## InAl5As6 in P3m1
GW (G0W0@PBE) results
calculated band gap: 1.5 eV

## GeSi₅ in No. 119, -2.25% equibiaxial strain in (001)
HSE06@PBE results
calculated band gap: 0.9 eV